First-principles data

We ran r2SCAN on the (100) surface of PbSnSTe (Pmmn) (6.5 Å film) and found that its mean distance to the nearest neighbour is 2.850 Å, its distance between the film's outermost nuclei is 4.396 Å and its shortest distance between two atoms is 2.626 Å. When a (110) thin film of PtAl2 (about 8 Å thick, with Ni for the outermost Al) is calculated with PBEsol, the mean distance to the nearest neighbour is 2.419 Å, the height between the outermost atoms is 5.877 Å and the distance from a replaced site to the nearest atom of the rest of the film is 2.427 Å. When a (001) film of VW2 (about 13 Å thick ({110} on the underlying cubic axes), with Re for the outermost W) is calculated with PBEsol, the mean distance to the nearest neighbour is 2.543 Å, the height between the outermost atoms is 10.46 Å and the distance from a replaced site to the nearest atom of the rest of the film is 2.481 Å. We ran r2SCAN on the (100) surface plane of ThCu2Si2 (No. 139) (8.2 Å film) and found that its mean distance to the nearest neighbour is 2.492 Å, its distance between the film's outermost nuclei is 6.289 Å and its shortest distance between two atoms is 2.329 Å. When the (100) surface plane of BaZrO3 (No. 140) (9.0 Å film) is calculated with r2SCAN, the mean distance to the nearest neighbour is 2.152 Å, the distance between the film's outermost nuclei is 8.027 Å and the shortest distance between two atoms is 1.918 Å. We ran PBE+D3(BJ) on an isolated sheet of V2CO2 (No. 119) (3 layers) and found that its mean distance to the nearest neighbour is 1.817 Å, its height between the outermost atoms is 16.77 Å and its mean spacing of the layers is 6.290 Å. We ran PBE on the (11-20) surface plane of ZrC (No. 160) (8.2 Å film) and found that its mean distance to the nearest neighbour is 2.063 Å, its distance between the film's outermost nuclei is 6.605 Å and its shortest distance between two atoms is 1.481 Å. When a (110) thin film of Co (about 8 Å thick, with Cu for the outermost Co) is calculated with PBE, the mean distance to the nearest neighbour is 2.461 Å, the height between the outermost atoms is 6.266 Å and the distance from a replaced site to the nearest atom of the rest of the film is 2.506 Å. We ran PBE on the (10-10) surface plane of TiTaN2 (No. 164) (7.6 Å film) and found that its mean distance to the nearest neighbour is 2.110 Å, its distance between the film's outermost nuclei is 6.299 Å and its shortest distance between two atoms is 2.017 Å. When the (11-20) surface plane of Cd2STe (No. 160) (4.4 Å film) is calculated with PBE, the mean distance to the nearest neighbour is 2.569 Å, the distance between the film's outermost nuclei is 3.095 Å and the shortest distance between two atoms is 2.489 Å. When the (11-20) surface plane of ZrNbC2 (No. 166) (4.8 Å film) is calculated with PBEsol, the mean distance to the nearest neighbour is 2.183 Å, the distance between the film's outermost nuclei is 3.164 Å and the shortest distance between two atoms is 2.147 Å. When the (10-10) surface of delta′-NbN (P63/mmc) (10.1 Å film) is calculated with r2SCAN, the mean distance to the nearest neighbour is 2.179 Å, the distance between the film's outermost nuclei is 8.831 Å and the shortest distance between two atoms is 2.112 Å. We ran r2SCAN on the (11-20) surface plane of ZrVC2 (No. 166) (7.8 Å film) and found that its mean distance to the nearest neighbour is 2.068 Å, its distance between the film's outermost nuclei is 6.283 Å and its shortest distance between two atoms is 1.923 Å. We ran PBEsol on an isolated sheet of BaSrHf2Se12 and found that its mean distance to the nearest neighbour is 2.754 Å, its height between the outermost atoms is 8.881 Å, its lattice constant a is 5.485 Å, its mean distance from Sr to its 9 nearest neighbours is 3.180 Å and its mean distance from Ba to its 9 nearest neighbours is 3.225 Å. When the (001) surface plane of AlTaO4 (No. 12) (12.4 Å film) is calculated with PBE, the mean distance to the nearest neighbour is 1.879 Å, the distance between the film's outermost nuclei is 10.85 Å and the shortest distance between two atoms is 1.804 Å. We ran PBEsol on the (110) surface plane of W6C5 (No. 12) (13.1 Å film) and found that its mean distance to the nearest neighbour is 2.065 Å, its distance between the film's outermost nuclei is 11.91 Å and its shortest distance between two atoms is 1.957 Å. When an isolated sheet of tetragonal BaSnF4 (1 layer) is calculated with PBE+D3(BJ), the mean distance to the nearest neighbour is 2.346 Å, the height between the outermost atoms is 8.313 Å and the lattice constant a is 4.391 Å. We ran PBE on the (11-20) surface plane of LaCuOS (No. 187) (4.0 Å film) and found that its mean distance to the nearest neighbour is 2.168 Å, its distance between the film's outermost nuclei is 2.704 Å and its shortest distance between two atoms is 2.136 Å. When the (10-10) surface plane of wurtzite AlAs (10.3 Å film) is calculated with LDA, the mean distance to the nearest neighbour is 2.404 Å, the distance between the film's outermost nuclei is 8.531 Å and the shortest distance between two atoms is 2.343 Å. We ran PBEsol on the (11-20) surface of Ga3AlP3As (R3m) (9.7 Å film) and found that its mean distance to the nearest neighbour is 2.350 Å, its distance between the film's outermost nuclei is 8.516 Å and its shortest distance between two atoms is 2.313 Å. When the (100) surface of marcasite-type RuAs2 (Pnnm) (13.6 Å film) is calculated with PBEsol, the mean distance to the nearest neighbour is 2.404 Å, the distance between the film's outermost nuclei is 12.72 Å and the shortest distance between two atoms is 2.356 Å. We ran PBEsol on a (111) film of Fe (about 7 Å thick, with Ru for the outermost Fe) and found that its mean distance to the nearest neighbour is 2.389 Å, its height between the outermost atoms is 6.351 Å and its distance from a replaced site to the nearest atom of the rest of the film is 2.378 Å. When the (100) surface plane of InGa4As5 (No. 44) (6.2 Å film) is calculated with PBE, the mean distance to the nearest neighbour is 2.506 Å, the distance between the film's outermost nuclei is 4.818 Å and the shortest distance between two atoms is 2.470 Å. We ran PBEsol on the (010) surface plane of Li3AuS2 (No. 72) (16.9 Å film) and found that its mean distance to the nearest neighbour is 2.391 Å, its distance between the film's outermost nuclei is 15.56 Å and its shortest distance between two atoms is 2.324 Å.